Computed values

the reaction cymene* → cyclo[C(C(CH3)2)CHCHC(CH3)CHCH]* + H* on Ru(10-11) (cymene: p-cymene) was studied in rev-vdW-DF2, where its transition-state C–H bond length for the bond being broken equals 1.43 Å, its abs(ν_imag) at the TS, rigid slab equals 627 cm-1, its net QTAIM charge on the adsorbate in the transition state equals -0.53 e and its zero-point energy contribution to the forward activation barrier equals -0.12 eV.
the dissociation of adsorbed EtCp into cyclo[C(CHCH3)CHCHCHCH]* and H* on the Rh(111) surface was studied in rev-vdW-DF2, where its transition-state C–H bond length for the bond being broken equals 1.42 Å, its abs(ν_imag) at the TS, rigid slab equals 712 cm-1, its net QTAIM charge on the adsorbate in the transition state equals -0.10 e and its zero-point energy contribution to the forward activation barrier equals -0.12 eV.
the surface reaction CH3C(O)CHC(CH2)O_ads → CH2C(O)CHC(CH2)O_ads + H_ads on single-crystal Mo(111) was studied in rev-vdW-DF2, where its transition-state C–H bond length for the bond being broken equals 1.51 Å, its abs(ν_imag) at the TS, rigid slab equals 986 cm-1, its net QTAIM charge on the adsorbate in the transition state equals -1.77 e and its zero-point energy contribution to the forward activation barrier equals -0.13 eV.